Computed values

Formula & Symmetry & System & Theory & Remark & Result \\
\hline
monoclinic HfO$_2$ & No. 14 & vacancy–F complex (V$_{\mathrm{Hf}}$–F$_{\mathrm{O}}$) & HSE06 & the host may rearrange around F_O–v_Hf(+2); a lower state of F_O–v_Hf(+2) may be missing; shallow levels aren't counted & highest stable charge 2 e \\
wurtzite AlN & No. 186 & Zn–S complex (Zn$_{\mathrm{Al}}$–S$_{\mathrm{N}}$) & HSE06 & - & transition level above valence band (+1/0) 0.33 eV; transition level below conduction band (+1/0) 5.26 eV \\
Ba$_3$SiO$_5$ & No. 140 & N substituting for O (N$_{\mathrm{O}}$), site 16l at 0.13 0.63 0.34 & r2SCAN with HSE06 band edges & - & zero phonon line (electron capture at charge 0) 3.51 eV; relaxation energy (electron capture at charge 0) 1.07 eV; mean phonon energy (electron capture at charge 0) 61 meV; lower bound on the Huang Rhys factor (electron capture at charge 0) 17.6; classical barrier to nonradiative capture (electron capture at charge 0) 1.40 eV; emission peak if radiative (electron capture at charge 0) 2.45 eV \\
WFe4Pt5 & P4/mmm & neutral Fe vacancy, site 2g at 0 0 0.4, Fe-rich & r²SCAN & - & formation energy 1.43 eV \\
In$_2$TiO$_5$ (101) & No. 62 & terminated by TiO$_2$ over InO & r²SCAN & - & filled surface states above valence top 0.41 eV; tensile surface stress averaged over directions 3.8 N/m \\
ZrOS & No. 198 & interstitial S (S$_{\mathrm{i}}$), in the growth that favours it most & r2SCAN with HSE06 band edges & - & formation energy with Fermi level in mid gap 3.57 eV \\
ordered Mg$_{1.5}$Zn$_{0.5}$In (001) & No. 123 & terminated by Mg over In and, on the other side, terminated by In over Mg & r²SCAN & - & mean surface energy 0.77 J/m²; mean tensile surface stress averaged over directions 0.7 N/m \\
Ni$_5$O$_6$ (131) & No. 12 & terminated by O over Ni$_5$O$_4$, from the bulk band edges & r²SCAN & - & electron affinity 4.92 eV \\
La$_4$Si$_2$O$_7$S$_3$ & No. 141 & S monovacancy (V$_{\mathrm{S}}$), site 4a at 0 0.75 0.12 & DD-RSH-CAM & further charges may be stable & transition level above valence band (+2/+1) 2.99 eV; transition level below conduction band (+2/+1) 1.44 eV; transition level above valence band (+1/0) 3.81 eV; transition level below conduction band (+1/0) 0.62 eV \\
orthorhombic Sr2Si & Pnma & C on Si's site, in the growth that favours it most & r2SCAN with HSE06 band edges & - & formation energy with Fermi level in mid gap 1.86 eV \\
Cu$_2$Ga$_2$SeS$_3$ & No. 5 & - & r2SCAN with HSE06 band edges & - & p type limit above valence band -0.24 eV; n type limit below conduction band 0.65 eV \\
NaNpO2(CO3) & Pmn21 & (110) surface, ending in Na over O & r²SCAN & - & outer atoms move out from slab middle (Na) -2.46 Å \\